Calculated properties

Compound  Symmetry  System  Method  Mean distance to the nearest neighbour [Å]  Distance between the film's outermost nuclei [Å]  Shortest distance between two atoms [Å]
hexagonal Al1 Pt1 U1(101̄0) surface  P6̄2m  thickness t = 5.9 Å  DFT (PBEsol)  2.675  4.756  2.591
Ca2Pt2Ge  Fdd2  (100) surface, 4.9 Å film  r2SCAN meta-GGA  2.624  4.112  2.436